First-principles data

| Compound | Space group | Theory | Magnetic moment [μB per atom] |
|---|---|---|---|
| AlTcTi<sub>2</sub> | Fm-3m | r²SCAN | 0.00 |
| PbSb2O6-type calcium metaantimonate | P-31m | HSE06 | 0.00 |